Calculated properties

| crystal | system | method | remark | result |
|---|---|---|---|---|
| m-zirconium dioxide | substitutional vanadium on the zirconium site, charge -2, spin 3/2, about C1 symmetry, nucleus: O with 2 Zr at 1.97 to 2.09 Å and 1 V at 2.05 Å, 2.05 Å from the atom with the most spin | PBEsol on HSE06 geometries | - | isotropic ¹⁷O hyperfine coupling a 3.58 MHz; axial ¹⁷O hyperfine coupling b (A∥ = a + 2b) -0.91 MHz; quadrupole coupling eQVzz/h of ¹⁷O 0.42 MHz; net spin on the atom (in its Voronoi cell) 0.039 electrons |
| non-crystalline Ga-Zn oxide of metal composition Ga:Zn = 2:1 | O atom (bonded to 2 Ga and 1 Zn at 1.83 to 2.00 Å), melt-quench model no. 5, without defects | r²SCAN | such values missed their lab check; a learned potential made the glass | quadrupole coupling C_Q of ¹⁷O 5.14 MHz; field-gradient asymmetry η 0.69 |
| amorphous In-Ga-Zn oxide (In:Ga:Zn = 3:1:1) | metal with a share of the trapped electrons at interstitial H (charge -1; with two electrons trapped on metals) | LAK on r²SCAN geometries | such values missed their lab check; a learned potential made the glass; most sites may ionize in a larger cell; some sites aren't minima in HSE06; some sites include a lasting rearrangement of the glass; most sites are probably less stable than at charge +1 | size of the quadrupole coupling C_Q of ⁶⁷Zn (mean over 8 sites where that is Zn) 21.2 MHz; size of the quadrupole coupling C_Q of ⁶⁷Zn (lowest of 8 sites where that is Zn) 10.5 MHz; size of the quadrupole coupling C_Q of ⁶⁷Zn (highest of 8 sites where that is Zn) 34.2 MHz; scatter (1σ) of the size of the quadrupole coupling C_Q of ⁶⁷Zn (over 8 sites where that is Zn) 8.1 MHz |
| product complex of the gas-phase reaction Mo(N(CH3)2)4 + SiH(NH2)3 → MoH(N(CH3)2)3 + Si(NH2)3(N(CH3)2) | singlet; second reactant: a molecular model of a hydride on nitride; surface modeled: silicon nitride | PW6B95-D3(BJ)//ωB97X-D3(BJ) | not checked against measurements | enthalpy at 298 K relative to the separated reactants -28.6 kJ/mol |